formula, symmetry, system, functional, remark, result, lab value
ordered NbSe0.5Te1.5, P3m1, -, r2SCAN+D3(BJ), -, calculated Eg 0.00 eV, -
La2CrFeO6, P21/c, -, r²SCAN, -, net spin moment 0.80 Bohr magnetons per atom, -
B1 common salt, -, at 4 GPa, r²SCAN, -, calculated Eg (direct) 6.563 eV, NaCl (Fm-3m) at ambient pressure: band gap = 8.9 eV
Cu3PBi, P-6m2, -, PBEsol, -, density ρ 7.366 g/cc; mean NN distance 2.283 Å; lattice constant a 4.096 Å; c-axis length 6.681 Å; average distance from the Bi site to its 6 nearest neighbors 2.656 Å, -
OsRhAl2, Fm-3m, -, PET-OMat-S (machine-learned potential), -, vL (polycrystal) 5.950 km/s; vt (polycrystal) 3.385 km/s; Debye temperature from elastic constants 469.1 K, -
CrTaN2, P4/mmm, -, LAK, -, net spin moment 0.68 Bohr magnetons per atom, -
titanium(IV) selenide, -, "two-dimensional crystal, on the lattice of TiS2", LDA, -, electronic DOS in a window of about ±0.2 eV centered on the Fermi energy 0.359 states/eV per atom, -
ordered Ga0.5Al0.5N, P3m1, -, HSE06@PBE, -, calculated Eg (direct) 3.881 eV, -
Sn3STe2, I4/mmm, -, PET-MAD-S 1.6 (machine-learned potential), -, shear modulus (VRH average) 19.97 GPa; VRH Young's modulus 51.60 GPa; elastic constant C11 69.19 GPa; elastic constant C12 43.71 GPa; elastic constant C13 10.17 GPa; elastic constant C33 106.1 GPa, -
MoMn3Cu2C, Fd-3m, -, PBE, -, atomic volume 11.9 Å³/atom, -
InGa5N6, R3, -0.8% biaxial strain in the (11-20) plane, PBE, -, atomic volume 12.3 Å³/atom, -
ordered Sn0.2Si0.3Ge0.5, I-4m2, -, LAK, -, formation enthalpy 0.10 eV atom⁻¹, -
CoV2RuO6, R3, -, LDA, -, net spin moment 0.30 Bohr magnetons per atom, -
Sc2GeSb2Se7, P-3m1, "+1.5% biaxial strain in the (0001) plane, other dimensions held", rev-vdW-DF2, -, conduction-band effective mass 0.26 m_e, -
SnAsF, F-43m, at 3 GPa, PET-OMat-S (machine-learned potential), -, atomic volume 19.3 Å³/atom, -
SnSTe, F-43m, on the lattice of MoSTe, PBEsol, -, shear modulus (VRH average) 17.22 GPa; VRH Young's modulus 49.03 GPa; elastic constant C11 133.2 GPa; elastic constant C12 93.60 GPa; elastic constant C44 15.69 GPa; isotropic Poisson ratio (VRH) 0.423, -
ordered SrHf0.5Ti0.5O3, Pmm2, +1% uniaxial strain along [010], PBEsol, -, conduction-band effective mass 1.49 m_e, -
Rb2CaH2Cl2, P4/mmm, -, PBE+D3(BJ), -, density ρ 2.424 g/cc; mean NN distance 2.677 Å; lattice constant a 4.557 Å; c-axis length 9.365 Å; average distance from the Rb site to its 8 nearest neighbors 3.237 Å, -
ZrPtS4, P2/m, +3% uniaxial strain along [010], WC, doubtful: it includes the strain energy of another functional's geometry, energy relative to the unstrained structure 8.582 meV atom⁻¹, -
Fe2CoPd, P4/mmm, -, PBEsol, -, net spin moment 1.89 Bohr magnetons per atom, -
HfTiN, Cmmm, -1.2% uniaxial strain along [010], MACE-MPA-0 (machine-learned potential), -, energy relative to the unstrained structure 1.813 meV atom⁻¹; stress along the uniaxial loading direction (positive for tension) -3.533 GPa, -
AgYSTe, R3m, -, SCAN, -, reciprocal of the direction-averaged inverse hole effective mass 0.262 m_e, -
HfNF, F-43m, -, r²SCAN, -, shear modulus (VRH average) 96.33 GPa; VRH Young's modulus 254.3 GPa; elastic constant C11 502.1 GPa; elastic constant C12 102.3 GPa; elastic constant C44 56.25 GPa, -
Zn3PBi, Pmm2, -, WC, -, electronic DOS in a window of about ±0.2 eV centered on the Fermi energy 0.249 states/eV per atom, -